## monoclinic Ru3Rh2 (C2/m), +2.25% shear deformation between [001] and [010]
DFT-PBE results
mean density of states in a window of roughly ±0.2 eV centred on EF: 1.038 states/eV per atom
strain energy per atom: 3.038 meV atom⁻¹
shear stress σs: 3.144 GPa

## Ge2BiGaTe5 (P3m1)
r2SCAN+rVV10 results
mean density of states in a window of roughly ±0.2 eV centred on EF: 0.356 states/eV per atom

## tetragonal Tl2SbBi (P4/mmm)
PBE+D3(BJ) results
mean density of states in a window of roughly ±0.2 eV centred on EF: 0.460 states/eV per atom
G_Hill: 17.90 GPa
Young's modulus (Voigt–Reuss–Hill average): 47.24 GPa

## In2Te3, sheet
DFT-PBEsol results
mean density of states in a window of roughly ±0.2 eV centred on EF: 0.394 states/eV per atom
average in-plane Young's modulus Y2D: 48.61 N/m

## hexagonal MoP (P-6m2), +2.4% biaxial (0001) strain at constant perpendicular cell length
WC results
mean density of states in a window of roughly ±0.2 eV centred on EF: 0.444 states/eV per atom
Fermi velocity averaged over the Fermi surface: 5.621 10⁵ m/s

## monoclinic ordered Hf0.25Ti0.75Si (Pm), +1.5% biaxial (001) strain at constant perpendicular cell length
DFT-PBE results
mean density of states in a window of roughly ±0.2 eV centred on EF: 0.314 states/eV per atom
strain energy per atom: 7.099 meV atom⁻¹
average in-plane stress (tensile positive): 5.000 GPa

## AuCu3-type YSn3 (Pm-3m), on the lattice of YIn3
DFT-r2SCAN results
mean density of states in a window of roughly ±0.2 eV centred on EF: 0.504 states/eV per atom
Fermi velocity averaged over the Fermi surface: 7.925 10⁵ m/s
G_Hill: 23.47 GPa
Young's modulus (Voigt–Reuss–Hill average): 64.04 GPa
elastic constant C11: 94.27 GPa
elastic constant C12: 70.89 GPa

## B2 CoTi
revTPSS results
remark: doubtful
mean density of states in a window of roughly ±0.2 eV centred on EF: 0.735 states/eV per atom
electron spin polarization in an energy window around EF: 65.22 %

## NiCu3 (Cmmm), at 1.5 GPa
vdW-DF-cx results
mean density of states in a window of roughly ±0.2 eV centred on EF: 0.505 states/eV per atom
Fermi velocity averaged over the Fermi surface: 5.525 10⁵ m/s

## monoclinic Au4Ag (C2/m)
DFT-PBEsol results
mean density of states in a window of roughly ±0.2 eV centred on EF: 0.276 states/eV per atom

## CdHg3S3Te (Pmm2)
DFT-PBE results
mean density of states in a window of roughly ±0.2 eV centred on EF: 0.422 states/eV per atom

## tetragonal WAl4 (I4/m), +2.4% isotropic strain within the (100) plane
DFT-PBE results
remark: doubtful: the cells may differ in a second way, such as a distortion that only some of them made, so their differences needn't come from the stated change
mean density of states in a window of roughly ±0.2 eV centred on EF: 0.368 states/eV per atom
strain energy per atom: 0.753 meV atom⁻¹
average in-plane stress (tensile positive): 1.601 GPa

## hexagonal NbMoS2Se2 (P-6m2), +1.5% isotropic strain within the (0001) plane
rev-vdW-DF2 results
mean density of states in a window of roughly ±0.2 eV centred on EF: 0.522 states/eV per atom
strain energy per atom: 5.712 meV atom⁻¹
average in-plane stress (tensile positive): 3.134 GPa

## AgGaSSe, ultrathin sheet
DFT (LDA) results
mean density of states in a window of roughly ±0.2 eV centred on EF: 0.636 states/eV per atom

## CoCuAl2 (P4/mmm)
BLYP results
mean density of states in a window of roughly ±0.2 eV centred on EF: 0.413 states/eV per atom
Fermi velocity averaged over the Fermi surface: 5.416 10⁵ m/s
electron spin polarization in an energy window around EF: -1.59 %
largest single-site spin moment (m_max): 0.415 Bohr magnetons

## ZrSnSe4, ultrathin sheet, biaxially strained in plane by -1.6%
DFT-r2SCAN results
mean density of states in a window of roughly ±0.2 eV centred on EF: 0.155 states/eV per atom

## hexagonal Sc2GaBi3 (P-6m2), -2.25% isotropic strain within the (11-20) plane
DFT-PBE results
mean density of states in a window of roughly ±0.2 eV centred on EF: 0.574 states/eV per atom
strain energy per atom: 3.114 meV atom⁻¹
average in-plane stress (tensile positive): -0.873 GPa

## CsCl-type MnNi
DFT-r2SCAN results
mean density of states in a window of roughly ±0.2 eV centred on EF: 0.541 states/eV per atom
Fermi velocity averaged over the Fermi surface: 4.277 10⁵ m/s
electron spin polarization in an energy window around EF: -41.60 %
largest single-site spin moment (m_max): 3.845 Bohr magnetons

## rhombohedral ordered Ge0.125Si0.875 (R3), -1% isotropic strain within the (0001) plane
DFT-PBEsol results
remark: doubtful
mean density of states in a window of roughly ±0.2 eV centred on EF: 0.125 states/eV per atom

## tetragonal WMn3Zn4 (P4/mmm)
DFT-r2SCAN results
mean density of states in a window of roughly ±0.2 eV centred on EF: 0.528 states/eV per atom
electron spin polarization in an energy window around EF: -14.21 %
largest single-site spin moment (m_max): 3.564 Bohr magnetons

## cubic LaScFe4 (F-43m)
DFT-PBEsol results
mean density of states in a window of roughly ±0.2 eV centred on EF: 1.099 states/eV per atom
electron spin polarization in an energy window around EF: -23.68 %
largest single-site spin moment (m_max): 1.903 Bohr magnetons

## orthorhombic CuAlSe2 (Amm2)
DFT (LDA) results
mean density of states in a window of roughly ±0.2 eV centred on EF: 0.199 states/eV per atom
Fermi velocity averaged over the Fermi surface: 8.487 10⁵ m/s

## NiAs-type MoN
LAK results
mean density of states in a window of roughly ±0.2 eV centred on EF: 0.479 states/eV per atom
Fermi velocity averaged over the Fermi surface: 6.850 10⁵ m/s

## cubic Laves phase YAl2, +1% biaxial (001) strain at constant perpendicular cell length
DFT-PBE results
mean density of states in a window of roughly ±0.2 eV centred on EF: 0.592 states/eV per atom
strain energy per atom: 2.480 meV atom⁻¹
average in-plane stress (tensile positive): 1.960 GPa

## rhombohedral Cu2ReMoO6 (R-3)
PBE+U results
mean density of states in a window of roughly ±0.2 eV centred on EF: 0.546 states/eV per atom

## orthorhombic In2GaNAs2 (Imm2), +1.6% isotropic strain within the (010) plane
DFT-PBE results
mean density of states in a window of roughly ±0.2 eV centred on EF: 0.104 states/eV per atom
strain energy per atom: 4.040 meV atom⁻¹
average in-plane stress (tensile positive): 1.838 GPa

## SrAl2GeO6 (P4/mmm), at 2 GPa
DFT-PBEsol results
mean density of states in a window of roughly ±0.2 eV centred on EF: 0.672 states/eV per atom

## cubic Se (Pm-3m), +1.2% isotropic strain within the (001) plane
PBE+SOC results
mean density of states in a window of roughly ±0.2 eV centred on EF: 0.545 states/eV per atom
Fermi velocity averaged over the Fermi surface: 14.21 10⁵ m/s
average in-plane stress (tensile positive): 1.622 GPa

## tetragonal Pb2NbZrO6 (P4/mmm), -1% isotropic strain within the (001) plane
DFT-PBE results
mean density of states in a window of roughly ±0.2 eV centred on EF: 0.367 states/eV per atom
strain energy per atom: 2.748 meV atom⁻¹
average in-plane stress (tensile positive): -3.403 GPa

## rhombohedral HfWC2 (R-3m)
DFT-r2SCAN results
mean density of states in a window of roughly ±0.2 eV centred on EF: 0.262 states/eV per atom
Fermi velocity averaged over the Fermi surface: 6.418 10⁵ m/s

## Zr2CSn MAX phase, -0.75% isotropic strain within the (0001) plane
DFT-PBEsol results
mean density of states in a window of roughly ±0.2 eV centred on EF: 0.402 states/eV per atom
strain energy per atom: 1.468 meV atom⁻¹
average in-plane stress (tensile positive): -1.729 GPa

## hexagonal NbMoS4 (P-6m2)
rev-vdW-DF2 results
mean density of states in a window of roughly ±0.2 eV centred on EF: 0.434 states/eV per atom